Computed values

InGaZnO4 (IGZO) [P2/m], Al substituting for Ga next to a Ga-site vacancy, Ga and Zn ordered in rows, charge -2, spin 1/2, about Cs symmetry, nucleus: Ga with 4 O at 1.80 to 1.94 Å, 4.09 Å from the atom with the most spin, mean of 2 alike by r2SCAN on HSE06 geometries (remark: the isotropic part lacks core polarization; in a test radical the isotropic part was over 25% off the all-electron value) -> Fermi contact term for ⁶⁹Ga -3.55 MHz, Ga-69 dipolar hyperfine constant A_dip (A∥ = A_iso + 2A_dip) 0.15 MHz
(101)-oriented alpha-cristobalite SiO2 with 4.9 Q3 Si-OH surface sites per nm², band of the bend of OH bonded to Mo (mixed with the bend of OH bonded to Si; one mode per cell) at the reacting site after the step O-MoCl4* + H2O → O-MoCl3(OH)* + HCl (earlier: MoCl5 binds at O-H and loses Cl as HCl), cell area 1.6 nm² by DFT (PBEsol) (remark: such values missed their lab check in r2SCAN+rVV10; the product may have lower forms) -> ω_harm 1250 cm⁻¹